Simulation summary

wurtzite GaN with Ca on 25% of the cation sites and Ge on 25% of the cation sites, stress-free, one quasi-random Ga24Ca12Ge12N48 cell / r2SCAN+rVV10 / average Born effective charge of Ga perpendicular to the c axis: 2.71 e / Z*$_{33}$(Ga), mean, with axis 3 along c: 2.79 e / average Born effective charge of Ca perpendicular to the c axis: 2.17 e / Z*$_{33}$(Ca), mean, with axis 3 along c: 2.28 e / average Born effective charge of Ge perpendicular to the c axis: 3.16 e / Z*$_{33}$(Ge), mean, with axis 3 along c: 3.18 e
wurtzite GaN alloyed with Mg and Zr at 8.33% and 8.33% of the cation sites, respectively, (0001) film, +2% epitaxial strain, one Ga$_{40}$Mg$_4$Zr$_4$N$_{48}$ SQS supercell / r2SCAN+rVV10 / average Born effective charge of Ga perpendicular to the c axis: 2.69 e / Z*$_{33}$(Ga), mean, with axis 3 along c: 2.81 e / average Born effective charge of Mg perpendicular to the c axis: 1.88 e / Z*$_{33}$(Mg), mean, with axis 3 along c: 2.12 e / average Born effective charge of Zr perpendicular to the c axis: 3.79 e / Z*$_{33}$(Zr), mean, with axis 3 along c: 4.40 e
wurtzite GaN doped with 16.7% Lu on the cation sites, (0001) film, -3% epitaxial strain, one Ga$_{40}$Lu$_8$N$_{48}$ SQS supercell / r2SCAN+rVV10 / average Born effective charge of Ga perpendicular to the c axis: 2.63 e / Z*$_{33}$(Ga), mean, with axis 3 along c: 2.78 e / average Born effective charge of Lu perpendicular to the c axis: 2.90 e / Z*$_{33}$(Lu), mean, with axis 3 along c: 3.04 e / average Born effective charge of N perpendicular to the c axis: -2.68 e / Z*$_{33}$(N), mean, with axis 3 along c: -2.83 e
wurtzite GaN doped with 16.7% Y on the cation sites, (0001) film, +3% epitaxial strain, one Ga$_{40}$Y$_8$N$_{48}$ SQS supercell / r2SCAN+rVV10 / average Born effective charge of Ga perpendicular to the c axis: 2.72 e / Z*$_{33}$(Ga), mean, with axis 3 along c: 2.78 e / average Born effective charge of Y perpendicular to the c axis: 3.14 e / Z*$_{33}$(Y), mean, with axis 3 along c: 3.61 e / average Born effective charge of N perpendicular to the c axis: -2.79 e / Z*$_{33}$(N), mean, with axis 3 along c: -2.92 e
tetragonal (P42/nmc) Hf0.5Zr0.5O2 with Ga on 6.25% of the cation sites and compensating vacancies on 1.56% of the O sites, clamped to the polar phase's (001) plane at -3% biaxial strain, in its own lowest orientation, one quasi-random Hf15Zr15Ga2O63 cell / r2SCAN+rVV10 / Born effective charge Z* of Ga (average): 3.30 e / Born effective charge Z* of Hf (average): 5.24 e / Born effective charge Z* of Zr (average): 5.37 e / Born effective charge Z* of O (average): -2.63 e
wurtzite Ga$_{0.75}$Sc$_{0.25}$N doped with 12.5% Lu on the cation sites, fully relaxed, single Ga$_{30}$Sc$_{12}$Lu$_6$N$_{48}$ SQS / r2SCAN+rVV10 / average Born effective charge of Ga perpendicular to the c axis: 2.72 e / Z*$_{33}$(Ga), mean, with axis 3 along c: 2.82 e / average Born effective charge of Lu perpendicular to the c axis: 2.83 e / Z*$_{33}$(Lu), mean, with axis 3 along c: 3.27 e / average Born effective charge of Sc perpendicular to the c axis: 3.04 e / Z*$_{33}$(Sc), mean, with axis 3 along c: 3.36 e
wurtzite GaN with B on 8.33% of the cation sites, (0001) film at -2% biaxial strain, one quasi-random Ga44B4N48 cell / r2SCAN+rVV10 / average Born effective charge of Ga perpendicular to the c axis: 2.60 e / Z*$_{33}$(Ga), mean, with axis 3 along c: 2.75 e / average Born effective charge of B perpendicular to the c axis: 2.34 e / Z*$_{33}$(B), mean, with axis 3 along c: 2.49 e / average Born effective charge of N perpendicular to the c axis: -2.57 e / Z*$_{33}$(N), mean, with axis 3 along c: -2.73 e
monoclinic (P21/c) ZrO2 with Ga on 6.25% of the cation sites and compensating vacancies on 1.56% of the O sites, clamped to the polar phase's (111) plane at +1% biaxial strain, in its own lowest orientation, one quasi-random Zr30Ga2O63 cell / r2SCAN+rVV10 / Born effective charge Z* of Ga (average): 3.51 e / Born effective charge Z* of Zr (average): 5.29 e / Born effective charge Z* of O (average): -2.63 e
wurtzite GaN with Hf on 6.25% of the cation sites and compensating vacancies on 2.08% of the cation sites, stress-free, one quasi-random Ga44Hf3N48 cell / r2SCAN+rVV10 / average Born effective charge of Ga perpendicular to the c axis: 2.66 e / Z*$_{33}$(Ga), mean, with axis 3 along c: 2.78 e / average Born effective charge of Hf perpendicular to the c axis: 3.50 e / Z*$_{33}$(Hf), mean, with axis 3 along c: 4.09 e / average Born effective charge of N perpendicular to the c axis: -2.66 e / Z*$_{33}$(N), mean, with axis 3 along c: -2.81 e
wurtzite Ga0.75Sc0.25N with La on 8.33% of the cation sites, stress-free, one quasi-random Ga32Sc12La4N48 cell / r2SCAN+rVV10 / average Born effective charge of Ga perpendicular to the c axis: 2.72 e / Z*$_{33}$(Ga), mean, with axis 3 along c: 2.80 e / average Born effective charge of La perpendicular to the c axis: 3.83 e / Z*$_{33}$(La), mean, with axis 3 along c: 4.00 e / average Born effective charge of Sc perpendicular to the c axis: 3.09 e / Z*$_{33}$(Sc), mean, with axis 3 along c: 3.38 e
wurtzite GaN doped with 8.33% Sc on the cation sites, (0001) film, +1% epitaxial strain, one Ga$_{44}$Sc$_4$N$_{48}$ SQS supercell / r2SCAN+rVV10 / average Born effective charge of Ga perpendicular to the c axis: 2.67 e / Z*$_{33}$(Ga), mean, with axis 3 along c: 2.78 e / average Born effective charge of Sc perpendicular to the c axis: 2.96 e / Z*$_{33}$(Sc), mean, with axis 3 along c: 3.30 e / average Born effective charge of N perpendicular to the c axis: -2.69 e / Z*$_{33}$(N), mean, with axis 3 along c: -2.82 e
monoclinic (P21/c) ZrO2 with Ga on 12.5% of the cation sites and compensating vacancies on 3.12% of the O sites, clamped to the polar phase's (001) plane at +2% biaxial strain, in its own lowest orientation, one quasi-random Zr28Ga4O62 cell / r2SCAN+rVV10 / Born effective charge Z* of Ga (average): 3.57 e / Born effective charge Z* of Zr (average): 5.23 e / Born effective charge Z* of O (average): -2.59 e
wurtzite Ga0.75Sc0.25N with compensating vacancies on 4.17% of the cation sites and compensating vacancies on 4.17% of the N sites, stress-free, one quasi-random Ga34Sc12N46 cell / r2SCAN+rVV10 / average Born effective charge of Ga perpendicular to the c axis: 2.64 e / Z*$_{33}$(Ga), mean, with axis 3 along c: 2.73 e / average Born effective charge of Sc perpendicular to the c axis: 3.23 e / Z*$_{33}$(Sc), mean, with axis 3 along c: 3.26 e / average Born effective charge of N perpendicular to the c axis: -2.80 e / Z*$_{33}$(N), mean, with axis 3 along c: -2.86 e
wurtzite GaN doped with 8.33% Y on the cation sites, (0001) film, -3% epitaxial strain, one Ga$_{44}$Y$_4$N$_{48}$ SQS supercell / r2SCAN+rVV10 / average Born effective charge of Ga perpendicular to the c axis: 2.61 e / Z*$_{33}$(Ga), mean, with axis 3 along c: 2.78 e / average Born effective charge of Y perpendicular to the c axis: 3.29 e / Z*$_{33}$(Y), mean, with axis 3 along c: 3.40 e / average Born effective charge of N perpendicular to the c axis: -2.67 e / Z*$_{33}$(N), mean, with axis 3 along c: -2.83 e
wurtzite GaN alloyed with Li and Zr at 2.08% and 4.17% of the cation sites, respectively, fully relaxed, single Ga$_{45}$Zr$_2$LiN$_{48}$ SQS / r2SCAN+rVV10 / average Born effective charge of Ga perpendicular to the c axis: 2.65 e / Z*$_{33}$(Ga), mean, with axis 3 along c: 2.78 e / average Born effective charge of Zr perpendicular to the c axis: 3.76 e / Z*$_{33}$(Zr), mean, with axis 3 along c: 4.24 e / average Born effective charge of Li perpendicular to the c axis: 0.94 e / Z*$_{33}$(Li), mean, with axis 3 along c: 1.02 e
wurtzite GaN doped with 16.7% Gd on the cation sites, fully relaxed, single Ga$_{40}$Gd$_8$N$_{48}$ SQS / r2SCAN+rVV10 / average Born effective charge of Ga perpendicular to the c axis: 2.68 e / Z*$_{33}$(Ga), mean, with axis 3 along c: 2.78 e / average Born effective charge of Gd perpendicular to the c axis: 3.21 e / Z*$_{33}$(Gd), mean, with axis 3 along c: 3.50 e / average Born effective charge of N perpendicular to the c axis: -2.77 e / Z*$_{33}$(N), mean, with axis 3 along c: -2.90 e
wurtzite GaN alloyed with Zn and Hf at 16.7% and 16.7% of the cation sites, respectively, (0001) film, -2% epitaxial strain, one Ga$_{32}$Zn$_8$Hf$_8$N$_{48}$ SQS supercell / r2SCAN+rVV10 / average Born effective charge of Ga perpendicular to the c axis: 2.69 e / Z*$_{33}$(Ga), mean, with axis 3 along c: 2.82 e / average Born effective charge of Zn perpendicular to the c axis: 1.86 e / Z*$_{33}$(Zn), mean, with axis 3 along c: 2.03 e / average Born effective charge of Hf perpendicular to the c axis: 3.63 e / Z*$_{33}$(Hf), mean, with axis 3 along c: 3.90 e
monoclinic (P21/c) ZrO2 with Ga on 6.25% of the cation sites and compensating vacancies on 1.56% of the O sites, stress-free, one quasi-random Zr30Ga2O63 cell / r2SCAN+rVV10 / Born effective charge Z* of Ga (average): 3.50 e / Born effective charge Z* of Zr (average): 5.26 e / Born effective charge Z* of O (average): -2.62 e
wurtzite GaN doped with 8.33% La on the cation sites, (0001) film, +3% epitaxial strain, one Ga$_{44}$La$_4$N$_{48}$ SQS supercell / r2SCAN+rVV10 / average Born effective charge of Ga perpendicular to the c axis: 2.71 e / Z*$_{33}$(Ga), mean, with axis 3 along c: 2.80 e / average Born effective charge of La perpendicular to the c axis: 3.80 e / Z*$_{33}$(La), mean, with axis 3 along c: 4.04 e / average Born effective charge of N perpendicular to the c axis: -2.80 e / Z*$_{33}$(N), mean, with axis 3 along c: -2.90 e
wurtzite GaN doped with 25% In on the cation sites, fully relaxed, single Ga$_{36}$In$_{12}$N$_{48}$ SQS / r2SCAN+rVV10 / average Born effective charge of Ga perpendicular to the c axis: 2.68 e / Z*$_{33}$(Ga), mean, with axis 3 along c: 2.80 e / average Born effective charge of In perpendicular to the c axis: 2.77 e / Z*$_{33}$(In), mean, with axis 3 along c: 2.96 e / average Born effective charge of N perpendicular to the c axis: -2.70 e / Z*$_{33}$(N), mean, with axis 3 along c: -2.84 e
wurtzite GaN with Lu on 33.3% of the cation sites, (0001) film at +3% biaxial strain, one quasi-random Ga32Lu16N48 cell / r2SCAN+rVV10 / average Born effective charge of Ga perpendicular to the c axis: 2.76 e / Z*$_{33}$(Ga), mean, with axis 3 along c: 2.83 e / average Born effective charge of Lu perpendicular to the c axis: 2.82 e / Z*$_{33}$(Lu), mean, with axis 3 along c: 3.39 e / average Born effective charge of N perpendicular to the c axis: -2.78 e / Z*$_{33}$(N), mean, with axis 3 along c: -3.02 e
wurtzite GaN doped with 33.3% Yb on the cation sites, fully relaxed, single Ga$_{32}$Yb$_{16}$N$_{48}$ SQS / r2SCAN+rVV10 / average Born effective charge of Ga perpendicular to the c axis: 2.71 e / Z*$_{33}$(Ga), mean, with axis 3 along c: 2.79 e / average Born effective charge of Yb perpendicular to the c axis: 2.92 e / Z*$_{33}$(Yb), mean, with axis 3 along c: 3.26 e / average Born effective charge of N perpendicular to the c axis: -2.78 e / Z*$_{33}$(N), mean, with axis 3 along c: -2.94 e
monoclinic Hf$_{0.75}$Zr$_{0.25}$O$_2$, space group P21/c, doped with gallium (6.25% of cation sites) and containing 1.56% compensating oxygen vacancies, fully relaxed, single Hf$_{23}$Zr$_7$Ga$_2$O$_{63}$ SQS / r2SCAN+rVV10 / Born effective charge Z* of Ga (average): 3.48 e / Born effective charge Z* of Hf (average): 5.12 e / Born effective charge Z* of Zr (average): 5.19 e / Born effective charge Z* of O (average): -2.56 e
wurtzite GaN with Y on 33.3% of the cation sites, (0001) film at -1% biaxial strain, one quasi-random Ga32Y16N48 cell / r2SCAN+rVV10 / average Born effective charge of Ga perpendicular to the c axis: 2.69 e / Z*$_{33}$(Ga), mean, with axis 3 along c: 2.78 e / average Born effective charge of Y perpendicular to the c axis: 3.22 e / Z*$_{33}$(Y), mean, with axis 3 along c: 3.41 e / average Born effective charge of N perpendicular to the c axis: -2.87 e / Z*$_{33}$(N), mean, with axis 3 along c: -2.99 e
wurtzite GaN doped with 8.33% Lu on the cation sites, (0001) film, +2% epitaxial strain, one Ga$_{44}$Lu$_4$N$_{48}$ SQS supercell / r2SCAN+rVV10 / average Born effective charge of Ga perpendicular to the c axis: 2.68 e / Z*$_{33}$(Ga), mean, with axis 3 along c: 2.79 e / average Born effective charge of Lu perpendicular to the c axis: 2.78 e / Z*$_{33}$(Lu), mean, with axis 3 along c: 3.30 e / average Born effective charge of N perpendicular to the c axis: -2.69 e / Z*$_{33}$(N), mean, with axis 3 along c: -2.83 e
wurtzite GaN with Sb on 8.33% of the cation sites, stress-free, one quasi-random Ga44Sb4N48 cell / r2SCAN+rVV10 / average Born effective charge of Ga perpendicular to the c axis: 2.71 e / Z*$_{33}$(Ga), mean, with axis 3 along c: 2.84 e / average Born effective charge of Sb perpendicular to the c axis: 2.74 e / Z*$_{33}$(Sb), mean, with axis 3 along c: 3.20 e / average Born effective charge of N perpendicular to the c axis: -2.72 e / Z*$_{33}$(N), mean, with axis 3 along c: -2.87 e
wurtzite Ga$_{0.75}$Sc$_{0.25}$N doped with 4.17% La on the cation sites, fully relaxed, single Ga$_{34}$Sc$_{12}$La$_2$N$_{48}$ SQS / r2SCAN+rVV10 / average Born effective charge of Ga perpendicular to the c axis: 2.70 e / Z*$_{33}$(Ga), mean, with axis 3 along c: 2.78 e / average Born effective charge of Sc perpendicular to the c axis: 3.07 e / Z*$_{33}$(Sc), mean, with axis 3 along c: 3.34 e / average Born effective charge of La perpendicular to the c axis: 3.89 e / Z*$_{33}$(La), mean, with axis 3 along c: 4.08 e
polar orthorhombic (Pca21) Hf$_{0.5}$Zr$_{0.5}$O$_2$ with Ga on 18.8% of the cation sites and compensating vacancies on 4.69% of the O sites, fully relaxed, single Hf$_{13}$Zr$_{13}$Ga$_6$O$_{61}$ SQS / r2SCAN+rVV10 / Born effective charge Z* of Ga (average): 3.39 e / Born effective charge Z* of Hf (average): 5.11 e / Born effective charge Z* of Zr (average): 5.24 e / Born effective charge Z* of O (average): -2.54 e
wurtzite GaN with Ca on 4.17% of the cation sites and Ti on 4.17% of the cation sites, stress-free, one quasi-random Ga44Ca2Ti2N48 cell / r2SCAN+rVV10 / average Born effective charge of Ga perpendicular to the c axis: 2.66 e / Z*$_{33}$(Ga), mean, with axis 3 along c: 2.79 e / average Born effective charge of Ca perpendicular to the c axis: 2.18 e / Z*$_{33}$(Ca), mean, with axis 3 along c: 2.30 e / average Born effective charge of Ti perpendicular to the c axis: 3.30 e / Z*$_{33}$(Ti), mean, with axis 3 along c: 3.79 e
wurtzite GaN with Hf on 12.5% of the cation sites and compensating vacancies on 4.17% of the cation sites, stress-free, one quasi-random Ga40Hf6N48 cell / r2SCAN+rVV10 / average Born effective charge of Ga perpendicular to the c axis: 2.68 e / Z*$_{33}$(Ga), mean, with axis 3 along c: 2.80 e / average Born effective charge of Hf perpendicular to the c axis: 3.57 e / Z*$_{33}$(Hf), mean, with axis 3 along c: 4.24 e / average Born effective charge of N perpendicular to the c axis: -2.68 e / Z*$_{33}$(N), mean, with axis 3 along c: -2.87 e
wurtzite Ga$_{0.75}$Sc$_{0.25}$N doped with 4.17% Lu on the cation sites, fully relaxed, single Ga$_{34}$Sc$_{12}$Lu$_2$N$_{48}$ SQS / r2SCAN+rVV10 / average Born effective charge of Ga perpendicular to the c axis: 2.70 e / Z*$_{33}$(Ga), mean, with axis 3 along c: 2.78 e / average Born effective charge of Sc perpendicular to the c axis: 3.04 e / Z*$_{33}$(Sc), mean, with axis 3 along c: 3.32 e / average Born effective charge of Lu perpendicular to the c axis: 2.87 e / Z*$_{33}$(Lu), mean, with axis 3 along c: 3.19 e
wurtzite GaN with Sr on 12.5% of the cation sites and Ge on 12.5% of the cation sites, stress-free, one quasi-random Ga36Sr6Ge6N48 cell / r2SCAN+rVV10 / average Born effective charge of Ga perpendicular to the c axis: 2.70 e / Z*$_{33}$(Ga), mean, with axis 3 along c: 2.79 e / average Born effective charge of Ge perpendicular to the c axis: 3.13 e / Z*$_{33}$(Ge), mean, with axis 3 along c: 3.19 e / average Born effective charge of Sr perpendicular to the c axis: 2.28 e / Z*$_{33}$(Sr), mean, with axis 3 along c: 2.29 e